Calculated properties

a free-standing (100) film of 8 cation layers cut from rock salt (Fm-3m) GaN, 2×2 cell, with 2 HF taken up on each face per 36 Å² cell / r2SCAN+rVV10 (remark: not checked against measurements; the film left that phase as it relaxed, and what it became depends on the search) / surface excess energy per unit area relative to the parent crystal and gaseous HF at 0 K, averaged over both sides -4.749 J m-2 / 0 K formation energy E_form relative to wurtzite bulk (P63mc) and HF(g) 208.6 meV per cation / total-energy change on adsorption per HF added to the pristine slab (negative if stabilizing) -6.830 eV
a free-standing (0001) film of 6 cation layers cut from wurtzite (P63mc) AlN, 2×2 cell, with 1 × (Cl⁻ added on the positive face and H⁺ added on the negative face) per 33 Å² cell, faces named by its polarization as cut / LDA on r2SCAN+rVV10 geometries (remark: not checked against measurements; the film left that phase as it relaxed, and what it became depends on the search) / surface excess energy per unit area relative to the parent crystal and gaseous HCl at 0 K, averaged over both sides 1.685 J m-2 / 0 K formation energy E_form relative to wurtzite bulk (P63mc) and HCl(g) 292.1 meV per cation